{"compound": "an isolated pair of neutral In and Hg atoms", "system": "lowest electronic state found, spin-unrestricted", "method": "scalar-relativistic Hartree-Fock", "remark": "unlike r2SCAN's", "net number of unpaired spins at a separation of 0.6 Å": 3, "net number of unpaired spins at a separation of 1.5 Å": 3, "net number of unpaired spins at a separation of 1.6 Å": 3}
{"compound": "the gas-phase reaction ReO3(OiPr) → ReO3(OH) + propene", "method": "ωB97M(2)//PBE0-D3(BJ)", "remark": "not checked against measurements", "one-step enthalpic barrier at 298 K [kJ mol⁻¹]": 185.1}
{"compound": "non-crystalline In-Zn oxide of metal composition In:Zn = 1:1", "system": "Zn atom (bonded to 4 O and 1 H; to 4 O without the defect; 1.93 Å from the defect) at interstitial H (charge -1; as H on metal; nearest metals In at 1.8 Å, Zn at 1.9 Å, In at 2.5 Å, In at 2.8 Å and Zn at 2.8 Å)", "method": "HSE06 on r2SCAN geometries", "remark": "such values missed their lab check; a learned potential made the glass; usually not the lowest form at this charge", "electric quadrupole interaction constant C_Q(⁶⁷Zn) [MHz]": 16.0}
{"compound": "reaction [Zr(OH)2(H2O)6]²⁺ + H4SiO4 ⇌ [Zr(H3SiO4)(OH)(H2O)6]²⁺ + H2O in aqueous solution", "system": "ligand, in any protonation state: silicate", "method": "ωB97M-V/C-PCM//B3LYP-D4 with no outer waters", "remark": "not checked against measurements, and ωB97M-V/SMD's mean absolute error on binding constants is 8.1 log units", "log K value for the reaction at 25 °C": 3.0}
{"compound": "reaction in which HO2⁻ in water oxidizes the silicon–silicon bond of the Si model cluster SiH2F-SiH3", "system": "3 further explicit waters, etchant at 1 mol/L, multistep oxidation", "method": "DLPNO-CCSD(T)/CBS//B3LYP-D4 plus ωB97M-V/SMD solvation", "remark": "this method missed its lab check; no saddle was found, so a constrained structure stands in for it; in ωB97M-V/SMD it lies below a neighboring minimum, so is no barrier from that side", "activation free energy from the separated reactants to the first transition state (Si–O bond formation) at 25 °C [kJ mol⁻¹]": 16.0}
{"compound": "reaction Ni(iPr-dad)2(g) + 2 SiH4(g) → NiSi2(s) + iPr-dad(g) + CH3CHCH2(g) + CH2CCH2(g) + 2 HCN(g) + 6 H2(g)", "system": "iPr-dad: 1,4-diisopropyl-1,4-diazabutadiene", "method": "RPBE//rev-vdW-DF2", "remark": "this method missed its lab check, putting depositions too far uphill", "reaction energy (electronic) [eV]": 3.42, "Gibbs free energy of reaction at 200 °C and 1 bar partial pressure of each gas [eV]": -3.16, "Gibbs free energy of reaction at 300 °C and 1 bar partial pressure of each gas [eV]": -4.34, "Gibbs free energy of reaction at 400 °C and 1 bar partial pressure of each gas [eV]": -5.53}
{"compound": "Rh", "space_group": "Fm-3m", "system": "(111) intrinsic stacking fault, under 3% tensile strain along the plane's normal, counting the work against that constant stress", "method": "PBEsol on r2SCAN geometries", "remark": "not checked against measurements", "fault energy per unit area [mJ/m²]": 209}
{"compound": "bare In0.5Ga0.5As(110)", "system": "surface As atom (bonded to 2 Ga and In; 0.2 Å below the surface's top heavy atom; one of 3 alike)", "method": "r2SCAN ΔSCF on r2SCAN+rVV10 geometries", "remark": "its lab check passed, but had no case like this; the alloy is an ordered stand-in", "As 3d5/2 binding energy shift relative to the substrate peak [eV]": -0.18, "As 3d5/2 CLS in the initial-state approximation, relative to the substrate peak [eV]": -0.26, "relaxation contribution to the As 3d5/2 chemical shift with respect to the substrate peak [eV]": 0.08}
{"compound": "F-terminated Si(111) (one F per surface Si atom)", "system": "recoil ejection of SiF from the surface, kick along the outward normal to the group SiF as a whole, which has 3 Si-Si bonds to the surface and whose Si lies 1.61 Å below the highest atom, 1.15 nm² cell at 0 K, one trajectory after a recoil of 7.628 eV", "method": "r2SCAN molecular dynamics", "change in potential energy ΔU at t = 114.57 fs [eV]": 6.30}
{"compound": "O3 adsorbate on non-crystalline SiO2 with an areal density of 4.1 OH groups per nm²", "system": "coverage 0.69 per nm², intact", "method": "HSE06-D3//r2SCAN+rVV10", "remark": "the same calculation in r2SCAN+rVV10 missed its lab check; one small patch, and a learned potential made the glass; the surface is metastable, as it has a lower form", "ΔE_ads (negative means binding) [eV]": -0.30}
{"compound": "bare Au(111) surface", "system": "ordered monolayer of the phosphonic acid C10H6F17O3P (R-PO(OH)2 → RPO3H* + ½ H2, R = 1H,1H,2H,2H-perfluorodecyl), 2.75 molecules per nm², 1 per cell", "method": "r2SCAN+rVV10 on rev-vdW-DF2 geometries", "remark": "this kind of calculation missed its lab check; such changes were mostly too negative; without the herringbone reconstruction", "work function difference (coated minus uncoated) [eV]": 0.92}
{"compound": "rutile TiO2 with 3 Sn for Ti in 8 formula units", "system": "one quasi-random cell, stress-free, space group Imm2, the ideal rutile cell's axes a ≤ b, single domain at 0 K and fixed strain", "method": "LDA", "remark": "the same calculation in r2SCAN+rVV10 missed its lab check; functionals give different space groups; the cell is polar, so this may be a frozen ferroelectric's response; undoped rutile TiO2 comes out much too soft", "avg. static dielectric constant κ": 53.1, "static relative permittivity along the a axis": 57.1, "static dielectric tensor component ε_bb": 57.1, "static dielectric constant along c": 45.1}
{"compound": "gas-phase dissociative electron attachment e⁻ + GaMe2(acac) → GaMe(acac) + CH3⁻", "system": "acac: acetylacetonato", "method": "r2SCAN-D4//ωB97X-D3(BJ)", "remark": "not checked against measurements", "minimum energy thermochemically required for the reaction at 0 K [eV]": 3.23}
{"compound": "a-InGaZnO4 (low density, 4.75 g/cc)", "system": "O atom (bonded to 1 In and 3 Zn at 1.92 to 2.27 Å), defect-free, quenched sample 4", "method": "HSE06 on r2SCAN geometries", "remark": "such values missed their lab check; a learned potential made the glass", "oxygen-17 quadrupolar coupling C_Q [MHz]": 0.60}
{"compound": "monoclinic HfO2", "space_group": "P21/c", "system": "interstitial carbon atom, net spin 1 μB at charge -1 and 0 μB at charge -2, in a metastable form at charge -1", "method": "DD-r2SCAN", "remark": "one charge is never the lowest (negative U); the host also self-traps holes; from an extrapolated curve; such barriers missed their lab check, and real ones can be far lower", "classical hole-capture energy barrier from the crossing of the configuration-coordinate curves, initial charge -2 [eV]": 1.98}
{"compound": "gas-phase dissociative electron attachment e⁻ + SnHEt → SnEt + H⁻", "method": "PBE0-D3(BJ)//ωB97X-D3(BJ)", "remark": "not checked against measurements", "minimum energy thermochemically required for the reaction at 0 K [eV]": 1.93}
{"compound": "BaAu2Sn2", "space_group": "P4/nmm", "system": "r2SCAN structure", "method": "LAK + Boltzmann transport with a constant mean free path", "remark": "the same calculation in r2SCAN missed its lab check; so anisotropic that a polycrystal's value can lie far from the mean", "apparent Hall density at T = 295 K based on the magnitude of the average R_H [×10²² cm⁻³]": 3.09, "carrier Hall mobility normalised to a mean free path of 1 nm at 295 K [cm² V⁻¹ s⁻¹]": 1.27}
{"compound": "4H-SiC", "system": "oxygen–phosphorus defect pair (O_C–P_C), 4H polytype, charge +1, on the C site with 4 Si at 1.89 Å", "method": "r2SCAN", "remark": "such values missed their lab check; the frozen core may make Si's shifts 10 to 20% too large", "initial-state Si 2p core-level binding energy shift relative to the pristine crystal for an atom 4.2 Å from the defect center [eV]": 0.30}
{"compound": "cubic InP", "space_group": "F-43m", "system": "substitutional iron impurity at the indium site", "method": "HSE06", "remark": "this method missed its lab check on levels", "PL FWHM (300 K, electron capture, initial charge 0) [eV]": 0.22}
{"compound": "hydroxylated α-Al2O3 (0001) facet with bridge-bonded OH at a surface concentration of 15.3/nm²", "system": "surface O atom (bonded to H and 2 Al, and to Br of the adsorbate; donating 2 H bonds to O; 0.1 Å above the adsorbate-free surface's top heavy atom) beside intact adsorbed BrF3, coverage 0.73 per nm²", "method": "HSE06 ΔSCF on r2SCAN+rVV10 geometries", "remark": "its lab check passed, but had no case like this", "O 1s XPS peak position on a binding-energy scale zeroed at the adsorbate-free surface's vacuum level and calibrated with one measured line [eV]": 536.02, "O 1s binding energy shift relative to the substrate peak [eV]": 1.87}
{"compound": "Dy2O3", "space_group": "Ia-3", "system": "substitutional tantalum impurity at the dysprosium site, on the 24d site with 6 O neighbours at a mean 2.28 Å", "method": "HSE06", "highest stable charge q [e]": 2, "minimum stable charge q_min [e]": -1}
{"compound": "elementary step CH3C(CH2)CH3* + * → CH3C(CH)CH3* + H* on Ir(111)", "method": "rev-vdW-DF2", "remark": "this method missed its lab check", "reaction barrier measured from the adsorbed reactant [eV]": 0.25, "TS energy vs. gas-phase reactant [eV]": -1.05}
{"compound": "Al(CH3)3Cl* + Ir(CO)3* → Ir(CH3)(CO)3* + Al(CH3)2Cl* on IrAl(110) (Al/Ir termination)", "method": "optB88-vdW//rev-vdW-DF2", "remark": "this method puts whole depositions too far uphill", "ΔE_r (each adsorbed species calculated separately) [eV]": -0.85}
{"compound": "a-InGaZnO (In:Ga:Zn = 1:3:2)", "system": "Ga atom (bonded to 5 O; to 4 O without the defect; 3.47 Å from the defect) at an O vacancy holding one H (charge -1; as H on metal; the missing O was bonded to 2 In, 1 Ga and 1 Zn; nearest metals In at 2.0 Å, In at 2.2 Å, Ga at 2.2 Å, Zn at 2.3 Å and Ga at 3.5 Å)", "method": "LAK on r2SCAN geometries", "remark": "such values missed their lab check; a learned potential made the glass; metals trap two of the electrons, and in HSE06 such forms are almost never as stable as charge +1", "NQCC C_Q for Ga-71 [MHz]": 4.2}
{"compound": "pair of neutral Li and C atoms in vacuum", "system": "lowest electronic state found, classical scattering by the repulsive part of the potential, by centre-of-mass energy", "method": "scalar-relativistic Hartree-Fock", "remark": "not checked against measurements", "MTCS at 100 eV [Å²]": 0.766, "MTCS at 300 eV [Å²]": 0.326, "MTCS at 1000 eV [Å²]": 0.102, "MTCS at 3000 eV [Å²]": 0.0260}
{"compound": "polar o-HfO2 with 18.8% of the cations replaced by Sc and 4.69% of the O sites left vacant as compensation", "system": "stress-free, one quasi-random Hf26Sc6O61 cell, single domain, axis 1 the long one and 3 along the polarization as counted from fluorite", "method": "r2SCAN", "remark": "not checked against measurements; the polar phase is strongly distorted; a more distorted form of the stress-free polar phase is lower", "C11 [GPa]": 332, "C22 [GPa]": 391, "C33 [GPa]": 408, "C23 [GPa]": 126, "C13 [GPa]": 93, "C12 [GPa]": 123}
{"compound": "isolated Sc atom on a suspended pristine GaS monolayer", "method": "rev-vdW-DF2 on r2SCAN+rVV10 geometries", "remark": "not checked against measurements; a trap on the path costs more to leave; the highest hop lies on one face, not in the crossing", "permeation barrier across the sheet, referenced to the landing site [eV]": 0.34}
{"compound": "the gas-phase reaction YCl2(OiPr) → YCl2 + OiPr", "method": "a collision-limit estimate on ωB97M-V//PBE0-D3(BJ)", "remark": "not checked against measurements", "log₁₀ of the upper-bound high-pressure-limit rate coefficient in s⁻¹ at 200 °C": -36.8, "log₁₀ of the upper-bound high-pressure-limit rate coefficient in s⁻¹ at 300 °C": -27.1, "log₁₀ of the upper-bound high-pressure-limit rate coefficient in s⁻¹ at 400 °C": -20.3}
{"compound": "Si-terminated CoSi2(111) slab with B substituted at one Si site 4.5 Å below the surface", "method": "rev-vdW-DF2", "remark": "this method missed its lab check on pure metals; the thin clean slab is slightly more stable with its upper planes slid; a whole plane shifted sideways, so it may depend on the slab's size; reference state: a whole plane shifted sideways, so it may depend on the slab's size", "E_segr from a like site at 6.1 Å depth to this site (negative if exothermic) [eV]": -0.05}
{"compound": "reaction AlH(dmap)* → Al(dmap)* + H* on Al-terminated θ-CuAl2(001)", "system": "dmap: 1-dimethylamino-2-propoxide", "method": "harmonic transition-state theory on optB88-vdW//rev-vdW-DF2", "remark": "the same calculation in rev-vdW-DF2 missed its lab check on barriers; the saddle has no imaginary mode on a rigid slab; the surface itself rearranges", "decadic logarithm of the forward rate coefficient in s⁻¹ at 200 °C": 6.9, "decadic logarithm of the forward rate coefficient in s⁻¹ at 300 °C": 7.9, "decadic logarithm of the forward rate coefficient in s⁻¹ at 400 °C": 8.6, "log10 of the backward rate constant in site⁻¹ s⁻¹ at 300 °C and unit coverages": 10.3}
{"compound": "amorphous HfF4", "system": "reaction Hf* + CO(g) → Hf(CO)* at a top Hf atom (originally bonded to 6 F), 1.39 nm² cell", "method": "RPBE//r2SCAN+rVV10", "remark": "not checked against measurements; one site of one small amorphous model", "reaction energy of the ligand's uptake [eV]": 0.01}
{"compound": "LaCl3(10-10) surface", "system": "reaction La(CH3)2* + Cl* + CH4(g) → La(CH3)3* + HCl(g) at a top La atom (originally bonded to 8 Cl), 1.96 nm² cell", "method": "HSE06-D3(BJ)//r2SCAN+rVV10", "remark": "not checked against measurements", "reaction energy of the ligand's uptake [eV]": 3.43}